Simulation summary

amorphous In-Ga-Zn oxide (In:Ga:Zn = 2:1:3), In atom (bonded to 5 O; to 6 O without the defect; 3.04 Å from the defect) at interstitial H (charge -1; as H on metal; nearest metals Zn at 1.7 Å, Zn at 1.7 Å, Zn at 2.5 Å, Zn at 2.7 Å and In at 3.0 Å) / HSE06 on r2SCAN geometries (remark: such values missed their lab check, which had only other elements; a learned potential made the glass; usually not the lowest form at this charge; includes a lasting rearrangement of the glass) / C_Q(¹¹⁵In) -306 MHz
amorphous sp²-bonded BN, reaction B-N + HCl → B-Cl + H-N of one molecule with one B-N bond, at one 1.51 Å bond picked for a low product, with the attacked B bonded to 3 N, and the leaving N to 3 B at angles of 105° and 135° to the bond / PBE0-D3(BJ) on r2SCAN+rVV10 geometries (remark: the glass is a bond-switching model; the molecule splits at another bond first) / theoretical supercell band gap at Γ in the product state 4.35 eV
tantalum mononitride (space group P-62m), chromium diffusing by the vacancy mechanism, occupying the Ta lattice site, associated with a missing Ta atom / r2SCAN (remark: not checked against measurements; may not be converged with the cell's size) / vacancy–solute binding energy, positive for attraction -0.17 eV
wurtzite aluminium nitride, nearest-neighbor Zn_Al–Zr_Al pair, charge -1, spin 1/2, about Cs symmetry, nucleus: Al with 4 N at 1.87 to 1.88 Å, 2.95 Å from the atom with the most spin, mean of 2 alike / HSE06 (remark: the isotropic part lacks core polarization) / ²⁷Al principal hyperfine constant A_ii (smallest in magnitude) 12.7 MHz / intermediate-magnitude principal component of A(²⁷Al) 13.6 MHz / largest-magnitude principal value of the ²⁷Al hyperfine tensor 14.8 MHz
hydroxylated monoclinic HfO2(-111) surface (2.3 terminal OH/nm², 2.3 bridging OH/nm²), N atom (bonded to 2 C and Si, and to Hf of the surface) of intact adsorbed SiH2(NMe2)2, adsorbate coverage of 0.76 per nm² / r2SCAN ΔSCF on r2SCAN+rVV10 geometries (remark: its lab check passed, but had no case like this; a bond of the surface opens) / E_B(N 1s) (adsorbate-free surface E_vac = 0, calibrated to one experimental line) 403.80 eV
the transition state of the gas-phase ligand exchange In(C2H5)F2 + Zn(C2H5)2 → In(C2H5)2F + Zn(C2H5)F, singlet path / ωB97X-D3(BJ) / d(In–F) of the breaking bond 1.98 Å / Mayer bond order (MBO) of the In–F bond being broken 0.69 / d(Zn–C) of the breaking bond 2.01 Å / Mayer bond order (MBO) of the Zn–C bond being broken 0.83 / r_In–C (forming bond) 3.00 Å / Mayer bond order (MBO) of the In–C bond being formed 0.10
β-Mo2N, clean (001) surface, ordered monolayer of the amine C6H7N (R-NH2 → RNH2*, R = phenyl), areal density 3.69 nm⁻², 2-molecule supercell / optB88-vdW on rev-vdW-DF2 geometries (remark: not checked against measurements; r2SCAN+rVV10's magnetism here may be an artefact; noisy by about 0.05 eV) / work function of the surface without the monolayer 4.15 eV
gaseous HfOF, name: fluorooxohafnium / binary-encounter-Bethe (BEB) theory on G0W0 levels//ωB97X-D3(BJ) (remark: not checked against measurements) / total ionization cross section at an incident electron energy of 50 eV 7.13 Å² / total ionization cross section at an incident electron energy of 70 eV 7.66 Å² / total ionization cross section at an incident electron energy of 100 eV 7.65 Å² / total ionization cross section at an incident electron energy of 200 eV 6.41 Å² / total ionization cross section at an incident electron energy of 500 eV 3.96 Å² / total ionization cross section at an incident electron energy of 1000 eV 2.46 Å²
XeF2(ads) on clean Al(111), coverage 0.91 per nm², reacted: split into Xe (unbound) and 2 × F (on Al), 2 Xe-F bonds opened / r2SCAN+rVV10 / change in surface work function due to the adsorbate 0.66 eV
α-cristobalite SiO2(101) with 4.9 single silanols per nm², band of the antisymmetric Ru-C stretch of CH bonded to two C and Ru (one mode per cell) at the reacting site after the step O-H* + Ru(EtCp)(dmpd) → O-Ru(EtCp)* + Hdmpd (dmpd = 2,4-dimethylpentadienyl), 1.6 nm² cell / r2SCAN+rVV10 (remark: not checked against measurements; the product may have lower forms) / per-cell infrared absorption intensity for light polarized normal to the surface 2.0 km/mol
WOF4 + CH3SH → WO(CH3S)F3 + HF (gas-phase protonolysis) / transition-state theory with Eckart tunneling on PBE0-D3(BJ)//ωB97X-D3(BJ) (remark: the same calculation in ωB97M-V missed its lab check on rates) / log10 of the bimolecular rate constant in cm³/(molecule·s) at 100 °C (high-pressure limit) -19.0 / log10 of the bimolecular rate constant in cm³/(molecule·s) at 200 °C (high-pressure limit) -18.0 / log10 of the bimolecular rate constant in cm³/(molecule·s) at 300 °C (high-pressure limit) -17.3 / log10 of the bimolecular rate constant in cm³/(molecule·s) at 400 °C (high-pressure limit) -16.7
bare Ru(0001), gain peak (mostly the C-H stretch of CH3 bonded to Al and Ru) in the infrared difference spectrum (after less before, reacting groups only, field normal to the surface, 20 cm-1 line width) of the step AlMe3 → AlMe2* + Me*, 1.0 nm² cell / r2SCAN+rVV10 (remark: such values missed their lab check in r2SCAN+rVV10; the product may have lower forms) / harmonic vibrational wavenumber ν̃ 2976 cm-1
a-In2O3, O atom (bonded to 3 In at 2.06 to 2.18 Å), quenched sample no. 5, free of defects / r2SCAN (remark: such values missed their lab check; a learned potential made the glass) / ¹⁷O QCC (C_Q) 4.06 MHz / asymmetry η_Q of the quadrupole coupling tensor 0.41
O_i in low-density a-InGaZnO4 (ρ = 5.53 g/cm³), site whose relaxed q = 0 state is a peroxy group, bonds in Å: first O to Ga 1.94 and In 2.19, second O to Ga 2.02 and In 2.14 / HSE06 (relaxed in HSE06) (remark: a learned potential made the glass; not checked against measurements, and a related check on crystals missed; one site in one model) / effective correlation energy U -0.83 eV
alpha-aluminium oxide (space group R-3c), point defect Pt_Al, charge -2, spin 1/2, about C1 symmetry, nucleus: O with 3 Al at 1.78 to 1.88 Å, 2.54 Å from the atom with the most spin / HSE06 (remark: this charge is never the stable one) / isotropic ¹⁷O hyperfine constant A_iso -31.4 MHz / anisotropic part b of the ¹⁷O hyperfine interaction (A∥ = a_iso + 2b) -7.42 MHz / electric quadrupole interaction constant eQV_zz/h of O-17 2.62 MHz / asymmetry of the EFG tensor 0.86 / Voronoi spin population of the atom 0.048 electrons / PAW-sphere s spin population of the atom 0.004 electrons
amorphous In-Ga-Zn-O (In:Ga:Zn = 2:1:1), nearest metal to an H on metal at an O vacancy holding one H (charge -1; with two electrons trapped on metals) / r2SCAN ΔSCF (remark: not checked against measurements; a learned potential made the glass; without the cell's charged background, about 0.2 eV higher per unit of positive charge; most sites may ionize in a larger cell; some sites aren't minima in HSE06; some sites include a lasting rearrangement of the glass; most sites are probably less stable than at charge +1) / mean Ga 2p core-level binding-energy shift over 10 Ga sites (relative to the Ga mean in the defect-free film) -0.08 eV / min. ΔBE(Ga 2p) (10 Ga sites, vs. mean Ga BE of the defect-free film) -0.65 eV / highest gallium 2p binding-energy shift among the 10 sites occupied by gallium, with that element's mean in the defect-free film taken as zero 0.29 eV